DFT results

SrPdPtAs₂ (Cmme, no. 67), Co dopant on a Pt site, 1 out of 6
functional: GGA-PBEsol
a-axis lattice constant: 6.224 Å
unit-cell edge length b: 6.239 Å
c lattice constant: 9.893 Å
average nearest-neighbor distance at the 5-coordinate dopant site: 2.333 Å
change in cell volume per atom: -1.753 %

MoN (molybdenum mononitride) (P6₃/mmc, no. 194)
functional: GGA-PBE
a-axis lattice constant: 2.857 Å
c lattice constant: 11.40 Å